Computed values

We ran HSE06 on NiAuSn4 (P4/mmm) and found that its density of states within about 0.4 eV of the Fermi level is 0.368 states/eV per atom. We ran HSE06 on a neutral Au self-interstitial in tetragonal Au12AgZn3 (P4/mmm, No. 123) (32 atoms/cell) (remark: doubtful) and found that its density of states within about 0.4 eV of the Fermi level is 0.216 states/eV per atom. We ran HSE06 on In substituting for Al in Al (I4/mmm) (1 in 36) and found that its density of states within about 0.4 eV of the Fermi level is 0.336 states/eV per atom. When a neutral Sn-site vacancy in tetragonal Pd9AuSn2 (P4/mmm, No. 123) (24 atoms/cell) is calculated with HSE12s, the density of states within about 0.4 eV of the Fermi level is 0.599 states/eV per atom. We ran r²SCAN+rVV10+SOC on Pt substituting for Ag (next to 12 Ag) in Ag3Cu2 (R-3m) (1 in 21) and found that its density of states within about 0.4 eV of the Fermi level is 0.273 states/eV per atom. We ran BEEF-vdW on Ni12P5 (P-1) and found that its density of states within about 0.4 eV of the Fermi level is 0.550 states/eV per atom. When tetragonal Ti3VCo4 (P4/mmm, No. 123) is calculated with r2SCAN (remark: doubtful: the run may have ended in a false, metastable or unconverged electronic or spin state), the density of states within about 0.4 eV of the Fermi level is 0.850 states/eV per atom, the spin polarisation near the Fermi level is 19.37 % and the largest spin moment on one atom is 1.521 μB. We ran SOGGA on Pt substituting for Nb in A15 Nb3Sn (Pm-3n) (1 in 24) and found that its density of states within about 0.4 eV of the Fermi level is 0.977 states/eV per atom. We ran vdW-DF on Ta at the Mo position in tetragonal Nb2MoSi2 (P4/mbm, No. 127) (sublattice concentration 1/6) and found that its density of states within about 0.4 eV of the Fermi level is 0.625 states/eV per atom. We ran PBEsol on Mg2Y3Sc (P4/mmm) and found that its density of states within about 0.4 eV of the Fermi level is 1.318 states/eV per atom. We ran r2SCAN on a neutral Au-site vacancy (site 2 of 3) in tetragonal Sr2Au4AgSn3 (P-4m2, No. 115) (30 atoms/cell) and found that its density of states within about 0.4 eV of the Fermi level is 0.388 states/eV per atom. We ran PBEsol on monoclinic Zr2PtGe2 (C2/m, No. 12) and found that its density of states within about 0.4 eV of the Fermi level is 0.478 states/eV per atom, its shear modulus (Hill average) is 67.47 GPa, its Young's modulus (Hill average) is 177.3 GPa, its Poisson's ratio (Hill average) is 0.314, its longitudinal speed of sound in a polycrystal is 5.043 km/s and its transverse speed of sound in a polycrystal is 2.627 km/s. When trigonal Mg2Ga (P31c, No. 159) is calculated with HSE06, the density of states within about 0.4 eV of the Fermi level is 0.279 states/eV per atom. We ran r2SCAN on vanadium at the Ti position (site 1 of 3) in rhombohedral Ti5Mo2C7 (R-3m, No. 166) (V doping level: 6.67%) and found that its density of states within about 0.4 eV of the Fermi level is 0.264 states/eV per atom. When Pt substituting for Co in CoNi2Zn (I4/mmm) (1 in 8) is calculated with r²SCAN+rVV10, the density of states within about 0.4 eV of the Fermi level is 0.757 states/eV per atom, the spin polarisation near the Fermi level is -61.34 % and the largest spin moment on one atom is 2.023 μB. When monoclinic La4BiAs2 (P2_1/m, No. 11) is calculated with BEEF-vdW, the density of states within about 0.4 eV of the Fermi level is 0.869 states/eV per atom.